DFT results

Crystal & Space group & System & Method & Remark & Result \\
\hline
α-Al2O3 & R-3c & Bi on Al's site, charge -2, atom: O with 3 Al at 1.81 to 1.91 Å, 1 Bi at 2.15 Å and 1 O at 2.28 Å, 2.2 Å from the defect & HSE06 ΔSCF on r2SCAN geometries & such values missed their lab check & core-level O 1s binding-energy shift (relative to the perfect crystal) -1.48 eV \\
amorphous SiO2 with 4.1×10¹⁴ OH/cm² & - & reaction O-H* + hexyne → O-(hexyne·H)* (hexyne = 3-hexyne), 1.45 nm² supercell & ωB97M-V//r2SCAN+rVV10 & r2SCAN+rVV10 missed its lab check on barriers; one patch of a glass that a learned potential made; the slab has a lower form & activation barrier (from the adsorbed state) 1.88 eV; transition-state energy (relative to the separated reactants) 1.02 eV \\
the gas-phase silylation TiCpCl3 + SiH4 → Ti(SiH3)CpCl2 + HCl & - & - & ωB97X-D3(BJ) & - & Ti-Cl distance (reacting bond in the first reactant) 2.21 Å; Ti-Cl Mayer bond order (reacting bond in the first reactant) 1.14; Hirshfeld charge on the Ti in the first reactant 0.35 e; H-Si distance (reacting bond in the second reactant) 1.48 Å; H-Si Mayer bond order (reacting bond in the second reactant) 0.96 \\
clean β-Si3N4(0001) surface & - & C atom (bonded to 3 H and C; C-C 1.48 Å) of intact adsorbed acetylacetone (enol), at a coverage of 0.67/nm² & PBEsol ΔSCF on r2SCAN+rVV10 geometries & its lab check passed, but had no case like this; the surface is metastable, as it has a lower form; at best metastable, as a reacted form is lower & core-level C 1s binding energy (from the vacuum level of the adsorbate-free surface, calibrated to one measured line) 291.52 eV \\
gaseous TaHCl3 & - & name: trichlorohydridotantalum & ωB97M-V without VV10//ωB97X-D3(BJ) & not checked against measurements & mean static electronic polarizability 13.0 Å³ \\
pristine Ru(0001) & - & C atom (in C9H15Pt; bonded to 2 H and C, and to Ru of the surface) of the adsorbed product of the step Pt(MeCp)Me3 → C9H15Pt* + H* (Pt(MeCp)Me3 dissociates at a C-H bond of the ring's methyl), at a coverage of 0.99/nm² & r2SCAN on r2SCAN+rVV10 geometries & the product may have lower forms & Bader charge of C (ground state) -0.16 e; Bader charge of C (with the core hole, counting its charge) -1.14 e; adsorbate's gain of Bader electrons with the core hole (which overstates the charge transfer) 0.74 \\
TiAl3 & I4/mmm & dissolved Zr, rich limits set by the pure elements or spontaneous vacancies, ignoring other compounds & optB86b-vdW on r2SCAN geometries & the same calculation in r2SCAN missed its lab check; this route is in doubt & equilibrium activation energy of diffusion by Al vacancies, from its most stable site (Ti-rich) 2.86 eV; equilibrium activation energy of diffusion by Al vacancies, from its most stable site (Al-rich) 5.55 eV \\
Si & - & N on a lattice site complexed with Al on a lattice site, charge 0, C3v symmetry, atom: the defect's N, with 3 Si and 1 Al as neighbours & r2SCAN meta-GGA & - & single-atom (Einstein) wavenumber (stiffest axis, with all other atoms held) 458 cm-1; single-atom (Einstein) wavenumber (middle axis, with all other atoms held) 452 cm-1; single-atom (Einstein) wavenumber (softest axis, with all other atoms held) 436 cm-1; single-atom (Einstein) wavenumber (stiffest axis, with all other atoms held, 64-site cell, one k-point) 447 cm-1 \\
loss of NO from Co(CO)(NO)(PF3) to give Co(CO)(PF3) in the gas phase & - & - & PBE0-D3(BJ)//ωB97X-D3(BJ) & not checked against measurements; the double hybrid and the other functionals disagree & bond dissociation energy at 0 K 2.01 eV \\
gas-phase ion-pair formation e⁻ + AlH3(PMe3) → AlH2(PMe3)⁺ + H⁻ + e⁻ & - & - & B2GP-PLYP-D3(BJ)//ωB97X-D3(BJ) & not checked against measurements & thermochemical threshold energy at 0 K 8.20 eV \\
gas-phase reaction BH3 → BH + H2 & - & - & PBE0-D3(BJ) & not checked against measurements & reaction enthalpy at 298 K 372.6 kJ/mol; reaction entropy at 298 K and 1 bar 114 J/(mol K) \\
third TS of aqueous Si–N bond scission by H3PO4 in SiF3-N(SiH3)2 (a molecular model of silicon nitride) & - & 3 further explicit waters, etchant at 1 mol/L, associative path; at this point: Si-N breaks & ωB97M-V/SMD//B3LYP-D4 & - & Si-N Wiberg bond order (bond to the leaving group) 0.16; intrinsic atomic orbital charge on the central Si 2.08 e; intrinsic atomic orbital charge on the leaving N -1.17 e \\
(0001) facet of Ti5Si3, Si/Ti-terminated, with adsorbed NH & - & surface cell area 1.44 nm² & rev-vdW-DF2 & not checked against measurements & mean formation energy per adsorbate (2.1 per nm², against NH3(g) and H2(g)) -1.91 eV; mean formation energy per adsorbate (4.2 per nm², against NH3(g) and H2(g)) -1.32 eV; mean formation energy per adsorbate (6.3 per nm², against NH3(g) and H2(g)) -1.05 eV; mean formation energy per adsorbate (8.3 per nm², against NH3(g) and H2(g)) -0.93 eV; mean formation energy per adsorbate (10.4 per nm², against NH3(g) and H2(g)) -0.77 eV \\
wurtzite ZnO with Mg on 33.3% of the cation sites & - & (0001) film at -2% biaxial strain, one quasi-random Zn32Mg16O48 cell, lowest unconstrained path found for polarization reversal in 48 formula units & HSE06 on r2SCAN+rVV10 geometries & not checked against measurements & switching barrier 57.1 meV per formula unit \\
surface reaction CH2CHCH2O(ads) + O(ads) → CH2CHCHO(ads) + OH(ads) on Rh(111) & - & - & RPBE//rev-vdW-DF2 & not checked against measurements & reaction energy (each species adsorbed separately) -0.26 eV \\
gaseous FeO(OH) & - & name: hydroxooxoiron & binary-encounter-Bethe (BEB) theory on Hartree-Fock orbitals with an ωB97M-V threshold & not checked against measurements; its ionization threshold is unsure; Hartree-Fock's electronic state may differ from DFT's; a ground state's spin is unsure & peak total electron-impact ionization cross section 6.11 Å²; electron energy at the peak of the ionization cross section 104 eV \\